We ran HSE06 on the As self-interstitial in zinc-blende GaAs (F-43m) (charge 0, spin 1/2, about Cs symmetry, nucleus: As with 4 Ga at 2.44 to 2.48 Å, 3.24 Å from the atom with the most spin, mean of 2 alike) and found that its arsenic-75 quadrupolar coupling constant C_Q is 11.6 MHz, its asymmetry parameter of the electric-field-gradient (EFG) tensor is 0.72, its site spin magnetisation (Voronoi-cell integration) is 0.034 electrons, its s-projected spin magnetization within the atom's PAW sphere is 0.006 electrons, its PAW-sphere p spin population of the atom is 0.015 electrons and its d-orbital spin population in the atom's PAW sphere is 0.001 electrons.